Computed values

According to PBEsol on HSE06 geometries, Hf replacing Al adjacent to O replacing N (Hf_Al–O_N) in wurtzite AlN [P63mc] (charge -1, spin 1/2, about Cs symmetry) has a N↑ − N↓ summed over all Al atoms of 0.34 electrons, a N↑ − N↓ summed over all Hf atoms of 0.37 electrons, a N↑ − N↓ summed over all N atoms of 0.26 electrons and a N↑ − N↓ summed over all O atoms of 0.02 electrons. According to PBEsol on HSE06 geometries, Ge replacing Al adjacent to Ge replacing Al (Ge_Al–Ge_Al) in alpha-Al2O3 (charge +1, spin 1/2, about C3 symmetry) (remark: this charge is never the stable one) has a N↑ − N↓ summed over all Al atoms of 0.03 electrons, a N↑ − N↓ summed over all Ge atoms of 0.38 electrons and a N↑ − N↓ summed over all O atoms of 0.60 electrons.